{"compound": "T2-MgAl2C2", "space_group": "P-3m1", "method": "an NMR calculation (GIPAW in r2SCAN-L, calibrated on measured shifts)", "δ_iso(¹³C) averaged over sites [ppm]": 46.4}